Q: What does vdW-DF3-opt1 give for CaCl2 (space group R-3m)?
A: The computed band-gap energy is 5.1 eV.
As measured, CaCl2 (Pnnm) has a band gap of 10.5 eV (single crystal, XPS and quantum yield).

Task: estimate the RS-DDH result for PoGa2S4 (space group I4/m) ((001) in-plane biaxial strain of +1.2%).
Answer: computed band-gap energy 2.7 eV

Task: estimate the r2SCAN result for YGe3 (space group Cmcm) (+2% strain along the [010] axis, no transverse cell relaxation).
Answer: computed band-gap energy 0.0 eV

Q: What does mBJ give for Ag2Cu2TiS4 (space group I-42m)?
A: The computed band-gap energy is 1.8 eV.